Calculated properties

amorphous InGaZnO4 quenched at 270 K/ps, Zn atom (with a share of the trapped electrons; neighbours O at 1.85, 2.08 and 2.13 Å; nearest metal In at 2.53 Å; 4.87 Å from the defect) at interstitial H (charge -1; as a hydroxyl; nearest metals Zn at 2.1 Å, Ga at 2.3 Å, Ga at 2.5 Å, In at 2.9 Å and In at 3.2 Å) | r²SCAN (remark: a learned potential made the glass; metals trap two of the electrons, and in HSE06 such forms are almost never as stable as charge +1; includes a lasting rearrangement of the glass) | change in s-orbital occupation in the atomic sphere relative to the same atom in the defect-free structure: 0.06